## GaAl$_2$PAs$_2$ (I-4m2, tetragonal)
GGA-PBEsol results
hole conductivity effective mass (directional harmonic mean): 0.227 mₑ
G$_H$: 42.71 GPa
Young's modulus (Voigt–Reuss–Hill average): 107.9 GPa
C$_{11}$: 141.8 GPa
C$_{12}$: 30.58 GPa